First-principles data

At the transition-state theory on r2SCAN+rVV10 level, the reaction Si2H6(g) → Si2H5* + H* (dissociative adsorption) at the two atoms of the upper terrace's last dimer (bare Si and bare Si) on rebonded SB steps on clean Si(001)-(2×1) (A = 4.73 nm² per surface cell) (remark: this method missed its lab check on barriers; the steps were kept buckled, though a level form with spins is lower in some methods) shows a log10 of the rate constant in s⁻¹ from the adsorbed state at 800 °C of 10.1 and a log10 of the rate constant in s⁻¹ from the adsorbed state at 1000 °C of 10.4.